DFT results

[r2SCAN+SOC] Ti₃MoIr₂ (#65), +1% biaxial strain in the (001) plane: computed energy band gap = 0.00 eV
[AM05] Na₂Ag₂Cl₃Br (#123): computed energy band gap = 0.94 eV